{"compound": "LiPr2AgO2Se2", "space_group": "P-4m2", "method": "DFT (r2SCAN)", "effective mass of electrons [m0]": 0.33}
{"compound": "Ba2MnCl6", "space_group": "P21/c", "method": "r2SCAN+U+rVV10", "effective mass of electrons [m0]": 2.70}
{"compound": "Nb3TeI3Cl4", "space_group": "P3m1", "method": "r2SCAN+rVV10", "effective mass of electrons [m0]": 2.30}
{"compound": "lead platinum plutonium oxide (PbPtPuO6)", "space_group": "P-31c", "method": "DFT (r2SCAN)", "effective mass of electrons [m0]": 11.00}
{"compound": "magnesium vanadium oxide (MgV5O10)", "space_group": "P1", "method": "r2SCAN+U", "effective mass of electrons [m0]": 6.10}
{"compound": "C22H24O4S2", "space_group": "P-1", "method": "r2SCAN+rVV10", "effective mass of electrons [m0]": 2.10}
{"compound": "thallium magnesium manganese bromide (TlMgMnBr5)", "space_group": "C2/c", "method": "r2SCAN+U+rVV10", "effective mass of electrons [m0]": 1.30}
{"compound": "AgAl2O2(AsO4)", "space_group": "C2/c", "method": "DFT (r2SCAN)", "effective mass of electrons [m0]": 0.44}